First-principles data

According to GW (G0W0@HSE06), KAgSe in P4/nmm (start: HSE06) has a theoretical band gap of 1.92 eV.